Computed values

DFT (PBEsol) run on CaPd2GaGe [P4/nmm], (100) surface, 8.3 Å film finished: DOS within ~0.2 eV of EF = 0.547 states/eV per atom
r2SCAN meta-GGA run on AuVTi2 [#131], substitutional Mn impurity at the Ti site, 1 out of 16 (remark: doubtful: the cells may be in different spin or electronic states, so their differences needn't come from the stated change) finished: substitutional energy = 0.08 eV
HSE06 hybrid DFT run on Y5Si3 [#193], substitutional Lu impurity at the Y site (15-fold site), 1 out of 20 finished: DOS within ~0.4 eV of EF = 0.430 states/eV per atom
DFT-LDA run on stannite SnCdCu2Te4, substitutional Sb impurity at the Cu site, 1 out of 8 finished: computed E_LUMO − E_HOMO = 0.000 eV
BLYP run on B20 nickel monosilicide [#198], (001) facet, film thickness 8.9 Å finished: DOS within ~0.2 eV of EF = 0.310 states/eV per atom
mBJ run on Al2PN [#8], substitutional O impurity at the P site (site 1 of 2), 1 out of 9 finished: cell spin magnetic moment = 1 μB, largest local magnetic moment (spin contribution) = 0.118 μB
HSE06 hybrid DFT run on AgNCO [#11], substitutional Br impurity at the C site, 1 out of 8 (remark: doubtful: it includes the strain energy of another functional's geometry) finished: substitutional energy = 5.40 eV
r²SCAN+D3(BJ) run on CuAu2 [#189], (10-10) facet, film thickness 6.5 Å finished: DOS within ~0.2 eV of EF = 0.317 states/eV per atom
DFT-LDA run on AsOF [#14], substitutional P impurity at the As site, 1 out of 8 finished: computed largest energy gap near the Fermi level = 3.528 eV, computed E_LUMO − E_HOMO = 3.528 eV
r²SCAN+SOC run on CaGe2 [P-3m1], neutral Ge vacancy (site 2 of 4), 36-atom cell, Ge-rich (remark: doubtful: it includes the strain energy of another functional's geometry) finished: E_f = 2.31 eV
r²SCAN+rVV10 run on Y4FeGe8 [Pmm2], neutral Ge interstitial, 26-atom cell finished: DOS within ~0.4 eV of EF = 0.394 states/eV per atom, spin polarization near the Fermi level = -18.85 %, cell spin magnetic moment = 3.739 μB, largest local magnetic moment (spin contribution) = 1.821 μB
r2SCAN meta-GGA run on cubic chromium mononitride, substitutional Zn impurity at the Cr site, 1 out of 16 (remark: not the ground state) finished: a = 4.187 Å, mean dopant-site bond length (CN = 6) = 2.166 Å, per-atom volume change ΔV/V0 = 0.351 %
r2SCAN meta-GGA run on Pt3W [#194], substitutional Ta impurity at the W site, 1 out of 6 finished: a = 5.527 Å, lattice constant c = 4.636 Å, mean dopant-site bond length (CN = 12) = 2.786 Å, per-atom volume change ΔV/V0 = 0.359 %
HSE06 hybrid DFT run on YVO3 [Pnma], (001) surface, 10.4 Å film (remark: doubtful: it includes the strain energy of another functional's geometry) finished: surface energy σ = 1.55 J/m2
HSE06 hybrid DFT run on rutile GeO2 [P42/mnm], Li substituting for Ge, 1 in 8 finished: substitutional energy = 7.42 eV
DFT (PBEsol) run on Sn2CuPt9 [#123], substitutional Ir impurity at the Pt site (site 4 of 4), 1 out of 18 finished: substitutional energy = 0.68 eV
HSE06 hybrid DFT run on MnNa2SiSe4 [#81], neutral Mn-site vacancy (site 2 of 2), 32-atom supercell, referenced to the pure elements (remark: doubtful: it includes the strain energy of another functional's geometry) finished: E_f = 4.00 eV
DFT (PBEsol) run on Al5GaP3Sb3 [#25] finished: mean atomic volume = 24.4 Å³/atom
HSE06 hybrid DFT run on CrB-type SrGe [Cmcm], (001) surface, 10.3 Å film finished: computed band gap = 0.00 eV
r2SCAN meta-GGA run on Cd5ZnS2Te4 [Pm] finished: a = 6.242 Å, b = 4.417 Å, lattice constant c = 13.29 Å
HSE06 hybrid DFT run on RbNaPb2As2 [P3m1], Bi substituting for Pb (site 2 of 2), 1 in 8 (remark: doubtful: it includes the strain energy of another functional's geometry) finished: substitutional energy = 0.62 eV
r2SCAN meta-GGA run on inverse Heusler CoMn2Ge [#216] (remark: doubtful: it includes the strain energy of another functional's geometry) finished: ΔEf = 0.04 eV/atom
DFT (PBEsol) run on Cu4Au [#12], neutral Cu-site vacancy, supercell of 30 atoms, under gold-rich conditions (remark: doubtful: it relaxed to a cell whose proportions differ from the given one's by over 8%) finished: E_f = 1.00 eV
r2SCAN meta-GGA run on Ag2GeTe3 [#9] finished: a = 7.622 Å, b = 13.55 Å, lattice constant c = 7.629 Å